Calculated properties

Formula & Symmetry & Case & Theory & Remark & Result \\
\hline
Ce₂O₂Te (cerium oxytelluride) & I4/mmm & - & PBE+D3(BJ) & - & electronic density of states near the Fermi level (within about 0.2 eV) 2.197 states/eV per atom; spin polarisation in the vicinity of the Fermi level 99.70 %; max. atomic spin moment m_s 0.913 μ_B \\
TiMo & - & slab model of the (010) surface, about 12 Å thick ({110} on the underlying cubic axes), with Ni for the outermost Ti & PBE & - & electronic density of states near the Fermi level (within about 0.2 eV) 1.297 states/eV per atom; spin polarisation in the vicinity of the Fermi level 0.16 %; max. atomic spin moment m_s 0.298 μ_B \\
ordered PdSi₀.₅Ge₀.₅(010) surface & Pmc2₁ & 6.2 Å film & PBEsol & - & electronic density of states near the Fermi level (within about 0.2 eV) 0.463 states/eV per atom \\
TaN (tantalum nitride) & P6̄m2 & (112̄0) surface plane, 5.8 Å film & LDA (VWN) & - & electronic density of states near the Fermi level (within about 0.2 eV) 0.573 states/eV per atom \\
HfNbS₄ & P2/m & two-dimensional crystal, 1 layer & PBEsol & doubtful & electronic density of states near the Fermi level (within about 0.2 eV) 0.408 states/eV per atom \\
epsilon-Ag₃Sn & - & - & PBEsol & - & electronic density of states near the Fermi level (within about 0.2 eV) 0.273 states/eV per atom \\
TiNbMo₂(010) surface & Imm2 & 6.7 Å film & PBEsol & - & electronic density of states near the Fermi level (within about 0.2 eV) 1.360 states/eV per atom \\
Ti₂PBr(112̄0) surface & P6̄m2 & 6.7 Å film & vdW-DF2 & - & electronic density of states near the Fermi level (within about 0.2 eV) 1.006 states/eV per atom \\
ThRu2Ge2 & I4/mmm & - & PBEsol & - & electronic density of states near the Fermi level (within about 0.2 eV) 0.494 states/eV per atom; Hill-averaged shear modulus G_H 75.27 GPa; E_VRH 196.6 GPa; elastic tensor component C11 250.8 GPa; elastic tensor component C12 150.7 GPa; elastic tensor component C13 114.0 GPa \\
IrO2 & P42/mnm & (001) surface, 4.7 Å film & PBE & - & electronic density of states near the Fermi level (within about 0.2 eV) 1.054 states/eV per atom \\
WMoN2 & Imm2 & (100) surface, 7.1 Å film & PBEsol & - & electronic density of states near the Fermi level (within about 0.2 eV) 0.653 states/eV per atom \\
SnGe₂(101̄1) surface & P3̄m1 & 10.5 Å film, hydrogen-capped & PBEsol & - & electronic density of states near the Fermi level (within about 0.2 eV) 0.041 states/eV per atom \\
HfTa₂Si₆ & C222 & - & r²SCAN & - & electronic density of states near the Fermi level (within about 0.2 eV) 0.196 states/eV per atom \\
TiAl & Pmmm & (110) surface, 9.5 Å film & PBE & - & electronic density of states near the Fermi level (within about 0.2 eV) 1.141 states/eV per atom \\
HfZrSe2Te2 & Pm & - & optB88-vdW & - & electronic density of states near the Fermi level (within about 0.2 eV) 0.144 states/eV per atom \\
CsCl-type IrAl & - & - & r²SCAN & doubtful & electronic density of states near the Fermi level (within about 0.2 eV) 0.204 states/eV per atom \\
Fe5PtNi4 & P4/mmm & (110) surface, 7.2 Å film & PBEsol & - & electronic density of states near the Fermi level (within about 0.2 eV) 1.073 states/eV per atom; spin polarisation in the vicinity of the Fermi level -61.23 %; max. atomic spin moment m_s 2.959 μ_B \\
ordered TiSi₀.₅Ge₀.₅(010) surface & C2/m & 5.5 Å film & r²SCAN & - & electronic density of states near the Fermi level (within about 0.2 eV) 0.859 states/eV per atom \\
SrSi₂ (strontium disilicide) & P3̄m1 & (112̄0) surface plane, 7.9 Å film & vdW-DF-cx & doubtful & electronic density of states near the Fermi level (within about 0.2 eV) 0.333 states/eV per atom \\
PtGe₂ (platinum digermanide) & Pnnm & - & optB86b-vdW & - & electronic density of states near the Fermi level (within about 0.2 eV) 0.351 states/eV per atom \\
W₃Re(0001) surface & R3̄m & 4.5 Å film & PBEsol & - & electronic density of states near the Fermi level (within about 0.2 eV) 1.216 states/eV per atom \\
MnS₂ (manganese disulfide) & Pa3̄ & (001) surface plane, 5.4 Å film & PBEsol & - & electronic density of states near the Fermi level (within about 0.2 eV) 0.297 states/eV per atom; spin polarisation in the vicinity of the Fermi level -93.41 %; max. atomic spin moment m_s 2.650 μ_B \\
CuO (cupric oxide) & P4₂/mmc & (101) surface plane, 5.0 Å film & r2SCAN+D3(BJ) & - & electronic density of states near the Fermi level (within about 0.2 eV) 0.580 states/eV per atom \\
In (indium) & - & slab model of the (0001) surface, about 14 Å thick, with Bi for the outermost In & LDA & - & electronic density of states near the Fermi level (within about 0.2 eV) 0.492 states/eV per atom \\